Computed values

α-quartz SiO2 [P3221], vacancy of Si next to interstitial H, net spin 2 μB at charge +1 and 1 μB at charge 0 / DD-r2SCAN (remark: such values missed their lab check) / vertical emission energy for radiative electron capture at charge state +1 2.02 eV / optical ionization energy (vertical) for electron detrapping from charge 0 9.44 eV / Eem for hole capture at q = 0 (vertical, if radiative) 1.14 eV / vertical photoionisation energy for hole release from charge state +1 8.56 eV
clean Al0.25Ga0.75N(0001) with N adatoms, reaction 2 N (adatoms) → N2(g) (desorption of a group V dimer) at two adatoms in neighbouring hollows (bare N and bare N), not counting the cost of moving one adatom there from the 2×2 pattern, 1.04 nm² cell / transition-state theory on r2SCAN+rVV10 (remark: not checked against measurements; a higher saddle may lie on the way; a spin crossing wasn't calculated; its electronic state is in doubt; one random arrangement of the alloy) / log10 of the rate constant in s⁻¹ at 700 °C 0.7 / log10 of the rate constant in s⁻¹ at 900 °C 2.9 / log10 of the rate constant in s⁻¹ at 1100 °C 4.5